Simulation summary

According to PBE, Ca2TiRuO6 (P4/mmm) (on the lattice of Sr2TiRuO6) has a net magnetization of 0.07 μB per atom.
At the r2SCAN level, cesium thallium nickel fluoride (Cs2TlNiF6) (No. 225) shows a net magnetization of 0.10 μB per atom.
At the PBEsol level, Ru5CoSi2Ge (No. 38) shows a net magnetization of 0.18 μB per atom.
At the PBEsol level, intermetallic RuCoPdNi (No. 47) (-3% biaxial strain in the (001) plane) shows a net magnetization of 0.91 μB per atom.